[PBEsol] CrB-type nickel monoboride, Al_{Ni}, 1 in 12: density of states N(E) averaged over approximately EF ± 0.4 eV = 0.386 states/eV per atom
[HSE12] Sc3NO3(0 1 0) slab (P21/m, monoclinic), 6.3 Å film: E_vac − E_CBM = 1.71 eV
[HISS+SOC] TiCr2 (Fd-3m): density of states N(E) averaged over approximately EF ± 0.4 eV = 0.351 states/eV per atom
[mBEEF] hexagonal magnesium boron nitride, Pd_{B}, 1 in 8: substitutional energy = 5.72 eV
[MACE-MPA-0 (machine-learned potential)] Ruddlesden-Popper Ba2SnO4 (I4/mmm), Ru substituting for Sn, 1 in 5: substitutional energy = 2.50 eV
[optB88-vdW] ε-indium monoselenide, nanosheet, 1 layer: average electron effective mass = 0.18 m₀
[PBEsol] PtRu6Nb5 (C2/m, monoclinic), Zr_{Nb} (site 3 of 3), 1 in 10: density of states N(E) averaged over approximately EF ± 0.4 eV = 0.719 states/eV per atom
[HISS] Co3NiAg2Al6 (I4mm): density of states N(E) averaged over approximately EF ± 0.4 eV = 0.201 states/eV per atom, DOS spin polarization near EF = -15.38 %, largest atomic spin magnetic moment = 1.629 μ_B
[r2SCAN] Hf2GaN (R3m), (11-20) surface, 9.5 Å film: surface energy γ = 2.00 J/m²
[HSE06] TaCrCa2O6 (C2/m, monoclinic), Pb_{Cr}, 1 in 4 (remark: not the ground state; doubtful: it includes the strain energy of another functional's geometry): substitutional energy = 6.44 eV
[HSE06] SnZnCs2Te4(1 0 0) slab (I-42m, tetragonal), 4.5 Å film: ionization potential = 5.56 eV
[MACE-MPA-0+D3(BJ) (machine-learned potential)] ZnCd5S2Te4 (P1, triclinic), neutral V_{S} (next to 4 Cd), 24-atom cell, from the pure elements: E_f = 2.51 eV
[HSE06] Nb3WSi2C6 (P3m1), Al substituting for Si (site 1 of 2), 1 in 6: substitutional energy = -0.44 eV
[LDA] Al2Bi2SrO7 (R32, rhombohedral), Ge_{Al}, 1 in 8 (remark: doubtful): total magnetic moment per cell = 0.411 μ_B, largest atomic spin magnetic moment = 0.030 μ_B
[vdW-DF-C09] SiBiTe3 (P-31m): ΔEf = -0.17 eV atom⁻¹
[r2SCAN-L] ZrHf3C2S2 (P3m1, trigonal), neutral V_{Hf} (site 2 of 3), 32-atom cell, from the pure elements (remark: doubtful: it includes the strain energy of another functional's geometry): E_f = 3.53 eV